1. MoTa3O6 (space group R3, No. 146): r²SCAN+D3(BJ) energy of formation -2.19 eV per atom
2. ZnLaSi3 (space group I-4m2, No. 119): BEEF-vdW energy of formation -0.23 eV per atom
3. Ba3Mg3Sb2AsH3 (space group R3): vdW-DF-C09 energy of formation -0.91 eV per atom
4. Sr3STe2 (space group P-3m1, No. 164): PBEsol on HSE06 bands + spin-orbit coupling electron mobility at 300 K (mean over directions) 57.05 cm²/(V s), electron mobility at 300 K (in the basal plane) 57.69 cm²/(V s), electron mobility at 300 K (along c) 55.77 cm²/(V s), hole mobility at 300 K (mean over directions) 40.76 cm²/(V s), hole mobility at 300 K (in the basal plane) 50.55 cm²/(V s), hole mobility at 300 K (along c) 21.20 cm²/(V s)
5. Hf2C (space group P-31m, No. 162): r2SCAN (remark: without LO-TO splitting) top optical phonon 554 cm⁻¹
6. Sr3As2 (space group P-3m1): RPA@r²SCAN (remark: doubtful: it includes the strain energy of another functional's geometry) energy of formation -1.26 eV per atom [experiment: Sr3As2 (phase not stated): formation enthalpy -147.3 kcal/mol (298 K)]
7. Sn2ZnBeAs4 (space group I-4, No. 82): HSE06 computed band gap 1.16 eV
8. Mo4Cr (space group R-3m, No. 166): HSE06 bulk modulus 284 GPa
9. Pb2Ca6NF (space group Fm-3m, No. 225): SevenNet-0 (machine-learned potential) shear modulus (Hill average) 9.99 GPa, Young's modulus (Hill average) 27.42 GPa, elastic constant C11 40.10 GPa, elastic constant C12 33.59 GPa, elastic constant C44 20.21 GPa, Poisson's ratio (Hill average) 0.372
10. Au2RbCs3P2 (space group Pm, No. 6): r2SCAN energy of formation -0.58 eV per atom
11. SnGe (space group P3m1, No. 156), -0.75% (11-20) biaxial strain: revTPSS volume 28.6 Å³ per atom
12. Ir6CoFe2 (space group P-31m, No. 162): LDA volume 12.9 Å³ per atom